formula & system & method & remark & result \\
\hline
Si(100)-(2×1), with one H on each dimer atom & etch step (*Si)2Si(OH)2 + H2O(g) + H2O(g) → (*Si)Si(OH)3 + *SiH + H2O(g) (H2O breaking the Si-Si back bond, with a second H2O as the proton's relay; once the site has reacted with 1 H2O), 1.18 nm² cell & r²SCAN+rVV10 & - & new silicon–oxygen bond length in the product 1.64 Å; new silicon–hydrogen bond length in the product 1.49 Å \\
amorphous SiO$_{2}$ surface with an OH density of 4.1 nm⁻² & reaction O-SiHMe(OEt)* + H2O → O-SiHMe(OH)* + EtOH (co-reactant's ligand exchange; following O-H* + SiHMe(OEt)2 → O-SiHMe(OEt)* + EtOH; the grafted Si is bonded to one O of the surface), slab model with a 1.45 nm² lateral cell & r²SCAN+rVV10 & one patch of a glass that a learned potential made & interatomic distance of the newly created Si-O bond in the reaction product 1.65 Å; interatomic distance of the newly created H-O bond in the reaction product 0.98 Å \\